## otherwise H-saturated Si(001)(2×1), reaction SiH3CH3(g) → SiH2CH3* + H* (dissociative adsorption) at the two atoms of one dimer (bare Ge and bare Ge), 2.36 nm² surface cell
RPBE//r2SCAN+rVV10 results
remark: not checked against measurements
E<sub>ads</sub> before reaction (negative = bound): 0.04 eV
reaction energy with the separated reactants as the zero of energy, to the product: -1.03 eV

## (0001) surface of β-Si<sub>3</sub>N<sub>4</sub> terminated by NH<sub>2</sub> (6.0 nm⁻²) and NH (6.0 nm⁻²), etch step (*N)2(*NH)SiH + HF(g) → (*N)2(*NH)SiF + H2(g) (HF replacing H), 1.50 nm² surface cell
rev-vdW-DF2//r2SCAN+rVV10 results
remark: not checked against measurements
adsorption energy E<sub>ads</sub> before reaction (negative = exothermic): -0.56 eV
ΔE (separated reactants → separated products): -1.50 eV
relative energy of the adsorbed product state (separated reactants = 0): -1.56 eV
energy required to desorb the volatile reaction product: 0.06 eV

## H-terminated Si(100)-(2×1), one H per dimer atom, etch step (*Si)2(*SiH)SiCl + Cl2(g) → (*Si)2SiCl2 + *SiHCl (Cl2 breaking the Si-Si dimer bond), 1.18 nm² surface cell
RPBE//r2SCAN+rVV10 results
remark: not checked against measurements
E<sub>ads</sub> before reaction (negative = bound): 0.12 eV
reaction energy with the separated reactants as the zero of energy: -2.26 eV

## amorphous SiO<sub>2</sub> surface with 1.4 free OH/nm², etch step (*O)3Si(OH) + HCl(g) → (*O)3SiCl + H2O(g) (HCl replacing OH), Si site with initial Si-O bond lengths of 1.62, 1.63, 1.65 and 1.66 Å, cleavage of the 1.62 Å bond, 1.45 nm² surface cell
HSE06-D3(BJ)//r2SCAN+rVV10 with a CCSD(T) cluster correction results
remark: not checked against measurements; one patch of a glass that a learned potential made; one site of one small amorphous model; the surface is metastable, as it has a lower form
adsorption energy E<sub>ads</sub> before reaction (negative = exothermic): -0.35 eV
ΔE (separated reactants → separated products): 0.15 eV
relative energy of the adsorbed product state (separated reactants = 0): 0.13 eV
energy required to desorb the volatile reaction product: 0.02 eV